DFT results

The point defect V_O[0] in dolomite-type B2MgO6Sn (O-rich limit) was studied in r2SCAN, where its defect formation enthalpy ΔH_f equals 5.7 eV. OSn3Zr5 (space group P63/mcm) was studied in r2SCAN, where its total magnetic moment per atom equals 0.0 Bohr magnetons per atom. Within r2SCAN, a (012) slab of orthorhombic PdSi is found to have a specific surface energy of 1.2 J/m2. BiNb3 (space group P4/nmm) was studied in r2SCAN, where its bulk elastic modulus equals 62 GPa.